Calculated properties

| Crystal | Space group | System | Theory | Result |
|---|---|---|---|---|
| TaNb<sub>2</sub>TiC<sub>4</sub> | P4/mmm | - | r²SCAN | lattice constant a 4.442 Å; lattice constant c 4.443 Å |
| Ti<sub>4</sub>N<sub>2</sub>AsSb | P-6m2 | O<sub>N</sub>, site fraction 1/8 | r²SCAN | lattice constant a 3.238 Å; lattice constant c 12.10 Å; mean distance from the doped site to its 6 nearest neighbours 2.178 Å; change in volume per atom 0.186 % |
| GeSi<sub>12</sub>C | R3m | P<sub>Ge</sub>, site fraction 1/4 | r²SCAN | lattice constant a 3.761 Å; lattice constant c 64.60 Å; mean distance from the doped site to its 4 nearest neighbours 2.325 Å; change in volume per atom -0.575 % |
| AgLaBaS<sub>3</sub> | Cmcm | Se<sub>S</sub> (5-fold site), site fraction 1/18 | r²SCAN | lattice constant a 4.267 Å; lattice constant b 13.83 Å; lattice constant c 10.81 Å; mean distance from the doped site to its nearest neighbour 2.626 Å; change in volume per atom 0.536 % |
| Pd<sub>3</sub>S | Cmcm | P<sub>S</sub>, doped with 12.5% phosphorus | r²SCAN | lattice constant a 7.348 Å; lattice constant b 5.361 Å; lattice constant c 6.397 Å; mean distance from the doped site to its 6 nearest neighbours 2.312 Å; change in volume per atom -0.200 % |
| HfWSi | Pnma | Li substituting for W, 1 in 8 | r²SCAN | lattice constant a 6.862 Å; lattice constant b 3.525 Å; lattice constant c 8.141 Å; mean distance from the doped site to its 6 nearest neighbours 2.612 Å; change in volume per atom -0.180 % |
| SnFeMn<sub>2</sub> | F-43m | - | r²SCAN | lattice constant a 6.202 Å; density 7.918 g/cm³; mean distance to the nearest neighbour 2.686 Å; shortest distance between two atoms 2.686 Å |
| Ga<sub>4</sub>CuAg | P4/mmm | Mg<sub>Ag</sub>, site fraction 1/4 | r²SCAN | lattice constant a 4.071 Å; lattice constant c 6.438 Å; mean distance from the doped site to its 8 nearest neighbours 2.768 Å; change in volume per atom 1.703 % |
| Ba3ScRu2O9 | P-3m1 | La substituting for Ba (site 1 of 2), 1 in 6 | GGA-PBEsol | lattice constant a 5.664 Å; lattice constant c 6.922 Å; mean distance from the doped site to its 12 nearest neighbours 2.779 Å; change in volume per atom -0.623 % |
| GaZr<sub>3</sub>N | Cmcm | - | r²SCAN | lattice constant a 3.397 Å; lattice constant b 11.42 Å; lattice constant c 8.846 Å; density 6.918 g/cm³; mean distance to the nearest neighbour 2.382 Å; shortest distance between two atoms 2.272 Å |
| MnCd<sub>4</sub>Se<sub>4</sub>Te | I-4 | P<sub>Te</sub>, site fraction 1/4 | r²SCAN | lattice constant a 9.698 Å; lattice constant c 6.102 Å; mean distance from the doped site to its 4 nearest neighbours 2.497 Å; change in volume per atom -1.791 % |
| thortveitite-type In2Ge2O7 | C2/m | Pd substituting for Ge, 1 in 6 | GGA-PBEsol | lattice constant a 6.523 Å; lattice constant b 9.105 Å; lattice constant c 4.866 Å; mean distance from the doped site to its 4 nearest neighbours 1.944 Å; change in volume per atom -0.991 % |
| Co7Cu | R-3m | Fe substituting for Co (site 4 of 4), 14.3% Fe | r²SCAN | lattice constant a 2.489 Å; lattice constant c 49.35 Å; mean distance from the doped site to its 12 nearest neighbours 2.527 Å; change in volume per atom 1.333 % |
| B2 AlPd | - | Sn<sub>Pd</sub>, doped with 12.5% tin | r²SCAN | lattice constant a 3.098 Å; mean distance from the doped site to its 8 nearest neighbours 2.788 Å; change in volume per atom 4.570 % |
| Cr<sub>2</sub>ZrBa<sub>3</sub>O<sub>9</sub> | P-3m1 | - | r²SCAN | lattice constant a 5.660 Å; lattice constant c 6.947 Å |
| Zn2Cd3STe4 | P1 | - | GGA-PBEsol | lattice constant a 4.376 Å; lattice constant b 7.552 Å; lattice constant c 9.798 Å; density 5.677 g/cm³; mean distance to the nearest neighbour 2.569 Å; mean distance from S to its 4 nearest neighbours 2.510 Å |
| Cs2La2SSe3 | P3m1 | As substituting for Se (site 2 of 3), 8.33% As | r²SCAN | lattice constant a 4.438 Å; lattice constant c 16.67 Å; mean distance from the doped site to its 3 nearest neighbours 3.067 Å; change in volume per atom 0.231 % |
| Sc<sub>6</sub>Sb<sub>5</sub>Se | C2/m | - | r²SCAN | lattice constant a 7.128 Å; lattice constant b 12.33 Å; lattice constant c 7.125 Å |
| IrWNbO<sub>9</sub> | P3 | - | r²SCAN | lattice constant a 5.376 Å; lattice constant c 6.636 Å |
| Sn<sub>4</sub>S<sub>3</sub>Se<sub>2</sub>Te<sub>3</sub> | Cm | - | r²SCAN | lattice constant a 13.25 Å; lattice constant b 8.099 Å; lattice constant c 7.635 Å |
| ZnHg<sub>2</sub>Cd<sub>3</sub>S<sub>6</sub> | P3m1 | - | r²SCAN | lattice constant a 4.105 Å; lattice constant c 20.24 Å |
| La<sub>2</sub>H<sub>5</sub> | I4<sub>1</sub>/amd | - | r²SCAN | lattice constant a 5.589 Å; lattice constant c 11.34 Å |
| Sr7H12Br2 | P-6 | - | HSE | lattice constant a 10.04 Å; lattice constant c 4.005 Å |
| beta-cristobalite silicon dioxide | I-42d | Nb<sub>Si</sub>, site fraction 1/16 | HSE | lattice constant a 5.056 Å; lattice constant c 7.444 Å; mean distance from the doped site to its 4 nearest neighbours 1.907 Å; change in volume per atom 3.185 % |
| MgCdZn2O4 | I-4m2 | - | r²SCAN | lattice constant a 4.427 Å; lattice constant c 8.656 Å |
| Zn<sub>2</sub>HgS<sub>2</sub>Te | P3m1 | As<sub>S</sub> (next to 1 Hg and 3 Zn), site fraction 1/8 | r²SCAN | lattice constant a 4.084 Å; lattice constant c 10.26 Å; mean distance from the doped site to its 4 nearest neighbours 2.444 Å; change in volume per atom 0.288 % |
| InLaOSe<sub>2</sub> | Aem2 | - | HSE | lattice constant a 13.41 Å; lattice constant b 5.818 Å; lattice constant c 5.928 Å; density 6.142 g/cm³; mean distance to the nearest neighbour 2.482 Å; shortest distance between two atoms 2.389 Å |
| AlAuCa | P4/nmm | Pb<sub>Al</sub>, site fraction 1/8 | r²SCAN | lattice constant a 4.363 Å; lattice constant c 7.143 Å; mean distance from the doped site to its 4 nearest neighbours 2.818 Å; change in volume per atom 2.580 % |
| Bi<sub>2</sub>AuLa | P4/nmm | Y<sub>La</sub>, site fraction 1/8 | r²SCAN | lattice constant a 4.690 Å; lattice constant c 10.17 Å; mean distance from the doped site to its 12 nearest neighbours 3.353 Å; change in volume per atom -0.791 % |
| CdSnAsSb | Cc | Mg substituting for Cd, 1 in 8 | r²SCAN | lattice constant a 8.996 Å; lattice constant b 9.004 Å; lattice constant c 7.626 Å; mean distance from the doped site to its 4 nearest neighbours 2.725 Å; change in volume per atom -0.201 % |
| Ag6TaNbS8 | P-4m2 | - | r²SCAN | lattice constant a 8.582 Å; lattice constant c 6.068 Å |
| L12 Ni<sub>3</sub>Pt | Pm-3m | Ga<sub>Pt</sub>, site fraction 1/8 | r²SCAN | lattice constant a 3.616 Å; mean distance from the doped site to its 12 nearest neighbours 2.540 Å; change in volume per atom -0.529 % |